{"compound": "C12H10Br3N2Sb", "space_group": "P-1, No. 2", "method": "r2SCAN+rVV10", "second-order elastic constant C24 [GPa]": 0.0, "second-order elastic constant C25 [GPa]": 1.0, "second-order elastic constant C26 [GPa]": 21.5, "second-order elastic constant C34 [GPa]": -0.1, "second-order elastic constant C35 [GPa]": 0.6, "second-order elastic constant C36 [GPa]": -2.5}
{"compound": "SrBiMnFeO6", "space_group": "R3, No. 146", "method": "r2SCAN+U", "mean combined spin moment of each Mn atom and the polarization it induces [μB]": 3, "mean combined spin moment of each Fe atom and the polarization it induces [μB]": 5}
{"compound": "NaAgCrCl6", "space_group": "C2, No. 5", "method": "r2SCAN+U", "electric field gradient Vzz at Cr [×10²¹ V/m²]": 2.03, "chromium electric field gradient (EFG) asymmetry parameter": 0.00, "magnitude of CQ(Cr) [MHz]": 7.36, "maximum chromium nuclear quadrupole resonance (NQR) frequency [MHz]": 3.68}
{"compound": "CaHf15O31", "space_group": "P1, No. 1", "method": "r²SCAN", "shortest Hf–O distance [Å]": 1.96, "shortest Ca–O distance [Å]": 2.18}